First-principles data

crystal & symmetry & case & functional & d$_{min}$(B–N) at the defect [angstrom] \\
\hline
wurtzite GaN & P63mc & B on Ga's site next to Zn on Ga's site, charge -1, C1 symmetry & RPBE at r²SCAN's lattice & 1.600 \\
beta-silicon nitride & - & Si-site Hf paired with Si-site B (Hf$_{Si}$–B$_{Si}$), charge -1, C1 but nearly Cs symmetry & RPBE at r²SCAN's lattice & 1.523 \\